First-principles data

* clean Ni(111), ordered monolayer of the alkyne C10H18 (R-C≡CH → RCC* + ½ H2, R = octyl), packing density 4.81 molecules/nm², 1 per supercell: rev-vdW-DF2 (remark: this kind of calculation missed its lab check) height of the monolayer's topmost atom above that of the uncoated surface, excluding hydrogen atoms 10.9 Å